Calculated properties

With r2SCAN+rVV10, we obtain for Sc3CNCl2 (R3m) a net magnetic moment μ of 0.00 μB/atom. With r2SCAN+rVV10, we obtain for KF₃ (Pnma) a net magnetic moment μ of 0.00 μB/atom. With r2SCAN+rVV10, we obtain for RbKPb₂S₃ (P1̄) a net magnetic moment μ of 0.00 μB/atom. With r2SCAN+rVV10, we obtain for MgAl₂Te₂Br₂ (P3m1) a net magnetic moment μ of 0.00 μB/atom. Calculations on MgTeO₄ (P2/c) with DFT-r2SCAN yield a net magnetic moment μ of 0.00 μB/atom. Calculations on thallous oxide (P6₃mc) with r2SCAN+rVV10 yield a net magnetic moment μ of 0.00 μB/atom. Calculations on Fe₄Cl₁₃ (P1̄) with r2SCAN+rVV10 yield a net magnetic moment μ of 1.12 μB/atom. Calculations on CaGeB₃ (Cmmm) with DFT-PBE yield a net magnetic moment μ of 0.00 μB/atom. With DFT-HSE06, we obtain for NaAcS2 (I41/amd) a net magnetic moment μ of 0.00 μB/atom. With r2SCAN0, we obtain for ordered Rb₀.₂₅Li₀.₇₅F (P6̄2c) a net magnetic moment μ of 0.00 μB/atom. With DFT-r2SCAN, we obtain for V₃RuOs₂Be₂ (C2) a net magnetic moment μ of 0.00 μB/atom. Calculations on Sc₂PtSn (Pnma) with DFT-r2SCAN yield a net magnetic moment μ of 0.00 μB/atom.